When CdTl4Sb4Se in R3m is calculated with vdW-DF2, the ΔEf is 0.04 eV atom⁻¹. When Sc6Sn2C in Fm-3m is calculated with r²SCAN, the ΔEf is -0.71 eV atom⁻¹. We ran HSE06 on GeNbSi2C3Sn in Cm and found that its ΔEf is 0.40 eV atom⁻¹. When LuInF4 in C2/c is calculated with r2SCAN+SOC (remark: doubtful: it includes the strain energy of another functional's geometry), the ΔEf is -3.47 eV atom⁻¹. When Y3PdZn3Si2 in P-62m is calculated with PET-OMat-S (machine-learned potential), the ΔEf is -0.71 eV atom⁻¹. When Sc2Se3 in R-3c is calculated with OFR2, the ΔEf is -1.80 eV atom⁻¹. When RuRh2Pt in I4/mmm is calculated with r2SCAN+SOC, the ΔEf is -0.01 eV atom⁻¹. We ran PBEsol on TiMo3C2N2 in I4/mmm and found that its ΔEf is -0.48 eV atom⁻¹. We ran LDA+SOC on LiScSTe in P3m1 and found that its ΔEf is -1.50 eV atom⁻¹. When TiPt2 in I4/mmm is calculated with PET-OMat-S (machine-learned potential), the ΔEf is -0.87 eV atom⁻¹. We ran LAK on ScRhCuAl in F-43m and found that its ΔEf is -0.70 eV atom⁻¹. When LaTaNi2Ge2 in P-3m1 is calculated with HSE06, the ΔEf is -0.68 eV atom⁻¹.